Calculated properties

At the r²SCAN+rVV10 level, orthorhombic Bi<sub>2</sub>O<sub>3</sub> [#61] shows a net spin moment of 0.00 Bohr magnetons per atom.
At the HSEsol level, orthorhombic BeGeN<sub>2</sub> [#26] shows a net spin moment of 0.00 Bohr magnetons per atom.